Task: estimate the r2SCAN+rVV10 result for monoclinic KFe₃O₆ (potassium iron oxide) (C2/m).
Answer: net magnetic moment μ 0.0 μ_B/atom

Task: estimate the r2SCAN+U result for orthorhombic lithium cobalt arsenate (LiCoAsO₄) (Cmcm).
Answer: net magnetic moment μ 0.0 μ_B/atom

Q: What does r2SCAN+rVV10 give for tetragonal Rb₂PtBr₅ (rubidium platinum bromide) (I4/mmm)?
A: The net magnetic moment μ is 0.0 μ_B/atom.

Q: What does r2SCAN+D4 give for triclinic C₆H₄O₄S₂ (P1)?
A: The net magnetic moment μ is 0.0 μ_B/atom.

Task: estimate the r²SCAN result for tetragonal V₅B₂Te (I4/mcm).
Answer: net magnetic moment μ 0.0 μ_B/atom

Task: estimate the r²SCAN result for BaSr2TeO6 (I-4).
Answer: net magnetic moment μ 0.0 μ_B/atom

Q: What does r²SCAN give for tetragonal Na₂CoH₅ (sodium cobalt hydride) (P4/mmm)?
A: The net magnetic moment μ is 0.0 μ_B/atom.

Task: estimate the r²SCAN result for tetragonal intermetallic Gd₂CoGa₈ (P4/mmm).
Answer: net magnetic moment μ 0.0 μ_B/atom